First-principles data

| Formula | Symmetry | Method | States at the Fermi level per eV per atom of its element (Sc 3d) | States at the Fermi level per eV per atom of its element (Ti 3d) | States at the Fermi level per eV per atom of its element (Zn 3d) | States at the Fermi level per eV per atom of its element (C 2p) |
|---|---|---|---|---|---|---|
| tetragonal Sc₂TiZnC | P4/mmm | r²SCAN | 0.54 | 0.71 | 0.013 | 0.052 |